At the r²SCAN+rVV10//rev-vdW-DF2 level, the reaction Sc(Me-amd)Cp2(g) + 4 SiH2I2(g) → ScSi(s) + 3 SiI2(g) + 6 C2H2(g) + 2 HCN(g) + 13/2 H2(g) + 2 I(g) (Me-amd: N,N'-dimethylacetamidinate) (remark: this method missed its lab check, putting depositions too far uphill) shows an electronic contribution to the reaction energy of 28.73 eV, a thermodynamic driving force as ΔG of reaction at 200 °C, each gas at 1 bar of 17.44 eV, a thermodynamic driving force as ΔG of reaction at 300 °C, each gas at 1 bar of 15.40 eV and a thermodynamic driving force as ΔG of reaction at 400 °C, each gas at 1 bar of 13.34 eV. According to PBE0-D3(BJ) on r²SCAN+rVV10 geometries, one H2 molecule in vitreous CaMgSi2O6 (at one cell's bottleneck, in a ring of 1 Ca, 2 Mg, 2 Si and 5 O atoms, centred 1.73 Å from the nearest atom of the undisturbed glass, closest contact H to O 1.81 Å) (remark: not checked against measurements; a learned potential made the glass) has an E_a for permeation (highest transition state on the easiest route through the glass vs. the free gas) of 1.28 eV and an activation energy for diffusion, from the most stable site to the top of the easiest path through the glass of 1.25 eV. At the r2SCAN level, La on the Hf site neighboring La on the Hf site in orthorhombic HfO2 (hafnia) (space group Pca2_1, No. 29) (lowest-energy configuration for each charge state) (remark: the pair may not be bound; not checked against measurements) shows a lowest principal elastic dipole moment at charge -2 and E_F = E_v (positive sign: defect expands the lattice) of 34.1 eV, a P_2 (principal elastic dipole components ordered P_1 ≤ P_2 ≤ P_3, positive = expansive), q = -2, E_F = E_VBM of 38.9 eV and a highest principal component of the elastic dipole tensor, P_max (charge state -2, Fermi level at the valence band maximum, positive for expansion of the host) of 53.1 eV. At the r²SCAN with half a core hole level, an O atom (of a hydroxyl; neighbours In at 2.13 Å (which has 6 O), In at 2.24 Å (6 O); H at 0.975 Å; 0.98 Å from the defect) at interstitial H (charge +1; as a hydroxyl; nearest metals In at 2.6 Å, In at 2.6 Å, In at 2.8 Å, Zn at 2.9 Å and Zn at 3.1 Å) in indium zinc oxide (amorphous, 1 In per 1 Zn) (broadening = 1 eV, energy calibrated to expt. ZnO peak) (remark: not checked against measurements; a learned potential made the glass) shows an O K-edge σ_abs at peak 1 of 3 of 0.65 Mb, a maximum cross-section σ_max of O K-edge absorption peak 2 of 3 of 1.36 Mb and a σ_peak (O K-edge XAS, peak 3 of 3) of 0.40 Mb. At the r²SCAN with a full core hole level, an O atom (of a hydroxyl; neighbours Ga at 1.91 Å (which has 4 O), Ga at 1.94 Å (5 O); H at 0.997 Å; 1.0 Å from the defect) at interstitial H (charge +1; as a hydroxyl; nearest metals Ga at 2.4 Å, Ga at 2.5 Å, Ga at 2.5 Å, Zn at 2.6 Å and In at 3.1 Å) in amorphous In-Ga-Zn-O (In:Ga:Zn = 1:3:2) (remark: such values missed their lab check; a learned potential made the glass) shows an O K-edge onset energy relative to that of the same atom in the defect-free cell of 1.79 eV and an O K-edge NEXAFS centroid shift referenced to the same atom without the defect of 1.01 eV. According to r2SCAN, an Ag atom occupying an W site in amorphous W50Si20N30 (mean across local environments, one per site) (remark: a learned potential made the glass) has a Bader partial charge of silver of 0.05 e, a QTAIM atomic volume of Ag of 15.9 Å^3, a magnetic moment per Ag atom of 0 Bohr magnetons and a nearest-neighbor distance of Ag of 2.17 Å. At the ωB97X-D3(BJ) level, the product complex of the gas-phase protolysis Ta((CH3)3CN)(N(CH3)2)3 + (CH3)3CNH2 → Ta((CH3)3CNH)((CH3)3CN)(N(CH3)2)2 + HN(CH3)2 (multiplicity: singlet) shows a r_Ta–N (bond cleaved in the reaction) of 2.48 Å, a Ta-N Mayer bond order (bond broken by the reaction) of 0.26, a r_H–N (bond cleaved in the reaction) of 2.79 Å, a H-N Mayer bond order (bond broken by the reaction) of 0.00, a Ta–N distance (bond formed in the reaction) of 2.06 Å and a Ta-N Mayer bond order (bond formed by the reaction) of 1.04. According to HSE06, an interstitial H atom neighboring Na on the Zn site in zinc blende ZnS (space group F-43m, No. 216) (lowest-energy configuration for each charge state) (remark: the pair may not be bound; not checked against measurements) has a change in defect formation energy at -1.5% volumetric strain under hydrostatic deformation, charge state -2, Fermi level at the VBM of 116 meV, a change in defect formation energy at +1.5% volumetric strain under hydrostatic deformation, charge state -2, Fermi level at the VBM of -121 meV, a formation energy relative to the unstrained crystal at -2% biaxial strain in the (001) plane, most stable orientation, defect charge -2, Fermi energy at the valence band edge of 6 meV, a formation energy relative to the unstrained crystal at +2% biaxial strain in the (001) plane, most stable orientation, defect charge -2, Fermi energy at the valence band edge of -326 meV, a formation energy at -1% strain under [110] uniaxial stress relative to the unstrained crystal, charge state -2, energetically most favourable orientation, Fermi level at the valence band maximum of -60 meV and a formation energy at +1% strain under [110] uniaxial stress relative to the unstrained crystal, charge state -2, energetically most favourable orientation, Fermi level at the valence band maximum of -93 meV. According to r²SCAN+rVV10, a bilayer of H-MoSTe (S-Mo-Te from the bottom) on H-MoSTe (Te-Mo-S from the bottom) with its upper layer shifted 1/6 of the cell's long diagonal from AbA AcA stacking (sites lettered from the bottom, anions in capitals, AbA BaB is at 1/3) (remark: not checked against measurements) has an energy relative to AbA BaB stacking of 45.46 meV per unit cell and an interlayer spacing d (between the facing atomic planes) of 3.376 Å. At the r²SCAN ΔSCF on r²SCAN+rVV10 geometries level, a C atom (in C4H10AlO; bonded to 3 H and Al) of the adsorbed product of the step AlMe2(OiPr) → AlMe(OiPr)* + Me* on bare (0001)-oriented β-Si3N4 surface (0.67 nm⁻² coverage) (remark: its lab check passed, but had no case like this; the surface is metastable, as it has a lower form; the product may have lower forms) shows a C 1s core-level binding energy (CLBE, from the surface's pre-adsorption vacuum level, aligned to one measured peak) of 288.88 eV. At the G0W0@ωB97X-D3(BJ)//ωB97X-D3(BJ) level, gaseous 1,4-C6H4(NH2)2 (name: 1,4-diaminobenzene) shows a BE of occupied level 1 (levels counted from the highest, degeneracies grouped) of 7.2 eV, a BE of occupied level 2 (levels counted from the highest, degeneracies grouped) of 9.0 eV, a BE of occupied level 3 (levels counted from the highest, degeneracies grouped) of 10.0 eV, a BE of occupied level 4 (levels counted from the highest, degeneracies grouped) of 11.9 eV, a BE of occupied level 5 (levels counted from the highest, degeneracies grouped) of 12.0 eV and a BE of occupied level 6 (levels counted from the highest, degeneracies grouped) of 13.1 eV. According to r²SCAN-D4/SMD//B3LYP-D4, the aqueous cleavage of the Si-N bond of Si(NH2)2(OH)-NHSiH3 (a cluster model of silicon nitride) by F⁻ (2 further explicit waters, etchant at 1 mol/L, associative path) (remark: this method missed its lab check; in ωB97M-V/SMD it lies below a neighboring minimum, so is no barrier from that side) has a Gibbs energy ΔG at 25 °C of transition state 3 (silicon–nitrogen bond cleavage accompanied by hydrogen transfer) referenced to infinitely separated reactants of 50.6 kJ mol⁻¹. At the r2SCAN level, orthorhombic rhodium silicide Rh2Si (space group Pnma, No. 62) (Co2Si-type phase, lattice parameters b < a < c, shear deformation in the (010)[001] system with relaxation of the other stresses) shows an initial shear modulus of 97 GPa. According to r²SCAN+rVV10, the etch step HBr(g) → Br (on 1 Zr) + H (on 1 O) (HBr splitting its H-Br bond, starting over Zr and O) on fluorinated monoclinic ZrO2(001), with 7.5 bridging F per nm² (1.07 nm² cell) has a ΔZPE_rxn (separated reactants → product) of 0.14 eV. At the B3LYP-D4/C-PCM level, the second intermediate in the aqueous cleavage of the Si-N bond of Si(OSiH3)2(NH2)-NHSiH3 (a cluster model of silicon oxynitride) by F⁻ with NH4⁺ (3 further explicit waters, etchant at 1 mol/L, its parts already together, associative path; at this point: adduct) shows a Si-N bond distance (bond to the leaving group) of 1.722 Å, a Si-F bond length (entering group) of 1.667 Å and a ∠(new bond, bond to LG) of 122 deg. According to HSE06-D3(BJ)//r²SCAN+rVV10, the reaction GeH3SiH3(g) → GeH2SiH3* + H* (dissociative adsorption) at the two atoms of one dimer (bare Si and bare Si) on otherwise chlorine-terminated Si(001)-2×1 surface (2.36 nm² supercell) (remark: its k-points omit Γ, so the gap may be too wide) has a calculated thin-slab band gap including surface states before the reaction of 1.56 eV, an energy of the slab's highest occupied state with respect to vacuum prior to reaction of -6.32 eV, a slab LUMO energy relative to vacuum before the reaction step of -4.76 eV, a calculated thin-slab band gap with surface states for the activated complex of 1.72 eV and a calculated band gap E_g of the thin slab with its surface states in the product-adsorbed configuration of 2.29 eV. According to rev-vdW-DF2//r²SCAN+rVV10, the etch step (*CH2)2(*O)SiF + HF(g) + H2O(g) → (*CH2)2SiF2 + *OH + H2O(g) (HF breaking the Si-O back bond, with H2O as the proton's relay; CH2 in place of two of the site's O neighbours) on α-cristobalite SiO2(101) surface with 4.9 single silanols/nm² (1.63 nm² surface cell) (remark: r2SCAN+rVV10 missed its lab check on barriers; a higher saddle may lie on the way; a lower path may exist; the saddle covers only a later part of the step; the saddle covers only part of the step) has a reverse activation barrier with respect to the adsorbed final state of 1.60 eV. According to r²SCAN ΔSCF, an O atom (neighbours In at 2.08 Å (which has 5 O), In at 2.14 Å (5 O), In at 2.17 Å (5 O); 3.99 Å from the defect) at interstitial H (charge -1; as H on metal; nearest metals In at 1.9 Å, In at 2.0 Å, Zn at 2.7 Å, In at 2.9 Å and In at 3.5 Å) in amorphous In-Zn oxide (In:Zn = 5:1) (remark: not checked against measurements; a learned potential made the glass; usually not the lowest form at this charge; includes a lasting rearrangement of the glass; without the cell's charged background, about 0.2 eV higher per unit of positive charge) has an O 1s XPS binding energy shift vs. the mean over O atoms in the defect-free film of -0.34 eV. At the HSE06 level, a substitutional Cu atom in diamond-cubic germanium (space group Fd-3m, No. 227) (at the measured lattice, charge 0, spin 1/2, about Cs symmetry, nucleus: Ge with 4 Ge at 2.45 to 2.46 Å, 6.17 Å from the atom with the most spin, mean of 2 alike) (remark: probably depends on the cell's size; sensitive to the k-mesh; rough, as it's sensitive to the k-mesh; the isotropic part lacks core polarization) shows a principal HFCC A(⁷³Ge), smallest in magnitude of -1.13 MHz, a ⁷³Ge A-tensor principal component (second largest in magnitude) of -1.33 MHz and a principal ⁷³Ge HFCC of greatest magnitude of -7.46 MHz. At the r²SCAN+rVV10 level, a loss peak (mostly the antisymmetric deformation of CH3 bonded to three Mo) in the infrared difference spectrum (after less before, reacting groups only, field normal to the surface, 20 cm-1 line width) of the step Me* → CH2* + H* (earlier: Me is adsorbed alone) on clean Mo(110) surface (cell area 1.1 nm²) (remark: not checked against measurements; the product may have lower forms) shows an IR intensity loss per cell (equivalent single line of the same peak height) of 4.0 km/mol. At the HSE06-D3(BJ) on r²SCAN+rVV10 geometries level, a bilayer of BiTeCl (Cl-Bi-Te from the bottom) on BiTeCl (Te-Bi-Cl from the bottom) in AbC CbA stacking (sites labeled bottom to top, uppercase for anions and lowercase for cations) (remark: not checked against measurements; sensitive to the layer spacing, which this method didn't relax) shows a total energy relative to the AbC AcB stacking of 127.57 meV per unit cell. According to r²SCAN+rVV10//rev-vdW-DF2, the reaction Ru(CH2CHCH2)2(cod)* + O* → Ru(CH2CHCH2)(CH2CHCH)(cod)* + OH* on Ru(0001) precovered with 7.5 O per nm² (1.59 nm² cell, cod: 1,5-cyclooctadiene) (remark: the same calculation in rev-vdW-DF2 missed its lab check on clean surfaces' barriers) has a reaction barrier referenced to the separately adsorbed reactants of 1.55 eV. According to HSE06 (relaxed in HSE06), an O vacancy holding two H in amorphous In-Ga oxide (In:Ga = 1:5) (per-site values, averaged) (remark: a learned potential made the glass; not checked against measurements; the RPA puts such levels lower in energy) has a transition level (+2/0) below E_c of -0.04 eV and a (+2/0) charge transition level below the conduction band minimum, after any downhill hop in each charge state of -0.03 eV. At the r²SCAN on r²SCAN+rVV10 geometries level, intact adsorbed NEt3 on clean W(110) surface (0.88 nm⁻² coverage) shows a work function of the adsorbate-covered surface of 3.46 eV. At the ωB97X-D3(BJ) level, the transition state of the gas-phase reaction Ru(C2H5)Cp(CO)2 + Si(NH2)(OSiH3)3 → Ru(NHSi(OSiH3)3)Cp(CO)2 + C2H6 (singlet path, step 1 of 3; second reactant: a molecular model of an amino group on oxide; surface modeled: silicon oxynitride) shows a r_Ru–C (bond cleaved in the reaction) of 2.38 Å, a Ru-C Mayer bond order (bond broken by the reaction) of 0.50, a r_H–N (bond cleaved in the reaction) of 1.65 Å, a H-N Mayer bond order (bond broken by the reaction) of 0.15, a Ru–N distance (bond formed in the reaction) of 3.19 Å and a Ru-N Mayer bond order (bond formed by the reaction) of 0.03. At the HSE06 ΔSCF on r²SCAN geometries level, P on the S site neighboring C on the S site in 2H-molybdenum disulphide (space group P6_3/mmc, No. 194) (2H polytype, at the measured lattice, charge -1, atom: Mo with 1 C at 2.01 Å, 4 S at 2.38 to 2.39 Å and 1 P at 2.43 Å, 2.0 Å from the defect) (remark: such values missed their lab check, which had only other elements) shows a ΔBE(Mo 3d) vs. defect-free bulk of -0.86 eV. At the harmonic transition-state theory on optB88-vdW//rev-vdW-DF2 level, splitting of SiCl3OCH(CH3)2* into CH3CH(CH3)O* + SiCl3* on the mixed silicon/titanium-terminated Ti5Si3(0001) surface (remark: the same calculation in rev-vdW-DF2 missed its lab check on barriers; the program warned about an electronic state; only an estimate, as no saddle converged) shows a log10 k_fwd (s⁻¹) at 200 °C of 3.2, a log10 k_fwd (s⁻¹) at 300 °C of 4.9, a log10 k_fwd (s⁻¹) at 400 °C of 6.1, a 300 °C reverse rate constant per site at unit coverages, log10(k/s⁻¹) of -11.6 and a log10 of the probability of reaction per surface impingement from the gas at 300 °C of 0.0. At the r2SCAN level, ZnSe (F-43m) with As on 1.56% of the Se sites (3.4×10²⁰ cm⁻³) (periodic array of neutral dopants, at the undoped r2SCAN lattice, no spin-orbit coupling) (remark: not checked against measurements; its carriers are neither clearly free nor bound) shows a doping-induced conduction band edge shift (aligned at the host cores) of 0.036 eV, an unfolded spectral weight of the conduction band minimum of 100 % and an As character at the bottom of the conduction band of 0.6 %. At the RPBE at r²SCAN's lattice level, an Y monovacancy neighboring N on the O site in cubic yttria (charge 0, C1 symmetry, local vibrational mode: the only one, mainly a stretch of O-N) (remark: its lab check passed, but had no case like this) shows an ω_harm of 1410 cm-1. According to binary-encounter-Bethe (BEB) theory on G0W0 levels//ωB97X-D3(BJ), gaseous SiH(OMe)2 (name: hydridodimethoxosilicon) (remark: not checked against measurements) has a total electron impact ionisation cross-section at 50 eV of 12.1 Å², a total electron impact ionisation cross-section at 70 eV of 12.9 Å², a total electron impact ionisation cross-section at 100 eV of 12.7 Å², a total electron impact ionisation cross-section at 200 eV of 10.3 Å², a total electron impact ionisation cross-section at 500 eV of 6.11 Å² and a total electron impact ionisation cross-section at 1000 eV of 3.72 Å². According to HSE06, interstitial O near the interface of orthorhombic Hf0.5Zr0.5O2(100) on amorphous Al2O3 (0.6 Å into the orthorhombic Hf0.5Zr0.5O2 from interface 1, bonded to 1 Hf + 1 O + 1 Zr at charge 0, bonded to 2 Al + 1 Hf + 1 Zr at charge -2) (remark: one site in one model; shallow levels aren't counted; the defect moves or rebonds away from this site; its depth differs with its charge) has a most stable charge state for E_F at the valence band maximum of orthorhombic Hf0.5Zr0.5O2 of 0.00 e and a favoured charge state with the Fermi level at the conduction band edge of orthorhombic Hf0.5Zr0.5O2 of -2 e. At the r2SCAN level, interstitial F diffusion in hexagonal tantalum aluminum carbide Ta2AlC (space group P6_3/mmc, No. 194) (at the energy maximum along the 3D migration pathway, 3 Ta and 3 C around F, host C pushed off regular sites) shows a shortest F-Ta interatomic distance of 2.06 Å, a shortest F-C interatomic distance of 2.21 Å and a F–vacancy distance (vacancy on the nearest ideal C site) of 0.72 Å.